DFT results

Compound & Symmetry & System & Theory & Result \\
\hline
Ta10CoIr & C2/m & - & TM & density of states within about 0.4 eV of the Fermi level 0.746 states/eV per atom; spin polarisation near the Fermi level 5.29 %; largest spin moment on one atom 1.094 μB \\
Ti2MoC2Si & P63mc & - & MS-PBEl & density of states within about 0.4 eV of the Fermi level 0.343 states/eV per atom \\
Ta2W2SSe7 & P3m1, no. 156 & substitutional bismuth impurity at the selenium site (BiSe) (site 3 of 7), 1 in every 21 substituted & optB88-vdW & density of states within about 0.4 eV of the Fermi level 0.499 states/eV per atom \\
Y4AsSe3 & Pm-3m & - & AM05 & density of states within about 0.4 eV of the Fermi level 0.453 states/eV per atom \\
La4GePTe2 & P2/m, no. 10 & neutral tellurium on the germanium site (TeGe), 32-site supercell & r²SCAN+SOC & density of states within about 0.4 eV of the Fermi level 0.383 states/eV per atom \\
Ba2Au2SnAs & P-6m2, no. 187 & substitutional germanium impurity at the arsenic site (GeAs), 1 in every 4 substituted & DFT-HSE06 & density of states within about 0.4 eV of the Fermi level 0.448 states/eV per atom \\
titanium (Ti) & P6/mmm, no. 191 & substitutional arsenic impurity (AsTi) (11-fold site), 1 in every 36 substituted & DFT (LDA) & density of states within about 0.4 eV of the Fermi level 1.262 states/eV per atom \\
Ni8AgCu4Sn3 & Pmmm, no. 47 & - & DFT-PBEsol & density of states within about 0.4 eV of the Fermi level 0.476 states/eV per atom \\
ordered HfSe1.75Te0.25 & P3m1, no. 156 & neutral hafnium vacancy (VHf) (site 4 of 4), 36-site supercell & r²SCAN+D3(BJ) & density of states within about 0.4 eV of the Fermi level 0.293 states/eV per atom \\
La3Ir7Pt2 & C2/m, no. 12 & - & r²SCAN+SOC & density of states within about 0.4 eV of the Fermi level 0.772 states/eV per atom \\
Ni2Ge & P63/mmc & Bi substituting for Ge, 1 in 12 & DFT-HSE06 & density of states within about 0.4 eV of the Fermi level 0.396 states/eV per atom \\
LaPd9In2 & P4/mmm, no. 123 & neutral lanthanum on the indium site (LaIn), 24-site supercell & DFT-r2SCAN & density of states within about 0.4 eV of the Fermi level 0.452 states/eV per atom \\